r²SCAN gives As substituting for Sb in CuSbSe (P213) (1 in 8) a density of states within about 0.4 eV of the Fermi energy of 0.461 states/eV per atom.

HSE06 predicts that Nb₅Te₄ (I4/m) has a density of states within about 0.4 eV of the Fermi energy of 0.447 states/eV per atom.

PBEsol gives a neutral Pd-on-Bi antisite in SrPd₄Bi₂ (I4/mcm) (28-atom cell) a density of states within about 0.4 eV of the Fermi energy of 0.516 states/eV per atom.

HISS predicts that Mg₁₁YCu (C2/m) (remark: doubtful) has a density of states within about 0.4 eV of the Fermi energy of 0.403 states/eV per atom.

PBEsol gives Ir substituting for Co in Sc3CoAl5 (Amm2) (1 in 4) a density of states within about 0.4 eV of the Fermi energy of 0.534 states/eV per atom.

HSE06 predicts that an Ag-on-vanadium substitution in Mg₂VO₄ (Fd3̄m) (1 in 4) has a density of states within about 0.4 eV of the Fermi energy of 0.014 states/eV per atom and a largest local magnetic moment (spin contribution) of 0.822 μ_B.

optB88-vdW predicts that an Ag-on-Pd substitution in LaPdP (P6₃/mmc) (1 in 8) (remark: doubtful) has a density of states within about 0.4 eV of the Fermi energy of 0.510 states/eV per atom.

LDA predicts that Sn substituting for Te (site 1 of 3) in 1T'-TaTe2 (C2/m) (8.33% Sn) has a density of states within about 0.4 eV of the Fermi energy of 0.527 states/eV per atom.

HISS predicts that Ca₂La₃Sn₃ (P6₃/mcm) (remark: doubtful: the average over energy may be far from the value at the Fermi level itself, and can even change the other way) has a density of states within about 0.4 eV of the Fermi energy of 0.387 states/eV per atom.

TM predicts that MgPt₃ (Cmmm) has a density of states within about 0.4 eV of the Fermi energy of 0.665 states/eV per atom.

HSE06 gives a neutral Au-on-Pd antisite in Ca₂Pd₃Au (R3̄m) (24-atom cell) a density of states within about 0.4 eV of the Fermi energy of 0.300 states/eV per atom.

r²SCAN predicts that ordered LaAl₂Sn₀.₅Si₁.₅ (Amm2) has a density of states within about 0.4 eV of the Fermi energy of 0.489 states/eV per atom, a highest zone-center phonon frequency of the computed cell of 355.4 cm⁻¹ and a mixing enthalpy with respect to I4/mmm LaAl₂Si₂ and I4/mmm LaAl₂Sn₂ of 18.60 meV per atom.